Simulation summary

At the r²SCAN+rVV10 with HSE06 band edges level, cubic AlAs(100) on cubic InAs(110) shows a ΔEv (AlAs relative to InAs) of -0.64 eV and a ΔEc (AlAs relative to InAs) of 1.05 eV.